With r2SCAN+rVV10, we obtain for LiBiO2(OH)2 (100) (C2/m, monoclinic) a surface energy of 0.40 J m-2.
Calculations on the (10-10) surface of Cu6Ga2Al (P-62m) with GGA-PBEsol yield a surface energy of 1.36 J m-2.
Calculations on KLiAgSbS4 (100) (I-4, tetragonal) with r2SCAN+rVV10 yield a surface energy of 0.36 J m-2.
With r2SCAN+rVV10, we obtain for the (010) surface of (CO2)(TeF6) (Cmmm, orthorhombic) a surface energy of 0.11 J m-2.
Calculations on CaY3MgInSe8 (111) (Pmc21, orthorhombic) with r2SCAN+rVV10 yield a surface energy of 0.67 J m-2.
With r2SCAN+rVV10, we obtain for orthorhombic SiSe2 (130) a surface energy of 0.13 J m-2.
Calculations on Cu2NiAl (111) (F-43m, cubic) (no spin) with r²SCAN yield a surface energy of 1.96 J m-2.
Calculations on the (100) surface of Ca6NiAu5 (P4/mmm) (no spin) with r²SCAN yield a surface energy of 0.72 J m-2.
Calculations on SrO3 (100) (Aea2, orthorhombic) with r²SCAN yield a surface energy of 0.55 J m-2.
Calculations on Cu2SiO3 (001) (C2/c, monoclinic) with r²SCAN yield a surface energy of 0.71 J m-2.
With r²SCAN, we obtain for Sc4ZrN4 (10-17) (R-3m, rhombohedral) a surface energy of 1.54 J m-2.
Calculations on TiRu4Ga5 (100) (Cmmm, orthorhombic) with r²SCAN yield a surface energy of 1.06 J m-2.
With GGA-PBEsol, we obtain for Ti2Fe4GeSi (101) (P4/mmm, tetragonal) (no spin) (remark: may be polar) a surface energy of 3.28 J m-2.
With r2SCAN+rVV10, we obtain for WB4 (10-11) (R-3m, rhombohedral) a surface energy of 2.75 J m-2.
With r²SCAN, we obtain for LiAlGe2P4 (103) (I-4, tetragonal) (remark: may be polar) a surface energy of 0.82 J m-2.
With r2SCAN+U, we obtain for olivine-type BeAl2O4 (010) a surface energy of 2.63 J m-2.
Calculations on the (001) surface of MgZnAlO2(BO3) (Pbam, orthorhombic) with r²SCAN yield a surface energy of 1.09 J m-2.
Calculations on the (131) surface of Sm3Ru2In (Cmcm) with r2SCAN+rVV10 yield a surface energy of 1.26 J m-2.
With r²SCAN, we obtain for Gd2V2O2Se3 (10-14) (P3m1, trigonal) a surface energy of 1.00 J m-2.
With r2SCAN+rVV10, we obtain for the (100) surface of malayaite (CaSnSiO5) a surface energy of 1.00 J m-2.
With r²SCAN, we obtain for the (110) surface of Sr6AlZr2Ge2TaO18 (I4/m) a surface energy of 1.32 J m-2.
With r²SCAN, we obtain for the (011) surface of Al2O3 (P-1) a surface energy of 1.45 J m-2. Experiment gives Al2O3 (phase not stated) a mean surface energy of 0.905 J/m² (polycrystal).
With r²SCAN, we obtain for Mg3Zr4N7 (0001) (R3m, rhombohedral) a surface energy of 1.60 J m-2.
With r²SCAN, we obtain for the (40-1) surface of Ag2GaO3 (C2/m) a surface energy of 0.77 J m-2.
With r²SCAN, we obtain for TlAgZn14S16 (10-1) (Cm, monoclinic) (remark: may be polar) a surface energy of 0.69 J m-2.
Calculations on TiSi11N16 (001) (Pm, monoclinic) with r²SCAN (remark: may be polar) yield a surface energy of 2.44 J m-2.
Calculations on the (0001) surface of SnTaN2 (P63/mmc) with r²SCAN yield a surface energy of 0.40 J m-2.
With r²SCAN, we obtain for ZnSiS3 (110) (C2/m, monoclinic) a surface energy of 0.18 J m-2.
Calculations on m-HfO2 (111) with r2SCAN+rVV10 yield a surface energy of 1.71 J m-2.
With r²SCAN, we obtain for Mg8Cd3InTe12 (1-11) (P1, triclinic) a surface energy of 0.40 J m-2.
With r²SCAN, we obtain for La7YGa8O24 (11-20) (R32, rhombohedral) a surface energy of 1.24 J m-2.
With r²SCAN, we obtain for Ca23HgSb8(BO3)8 (0001) (P3, trigonal) (remark: may be polar) a surface energy of 0.90 J m-2.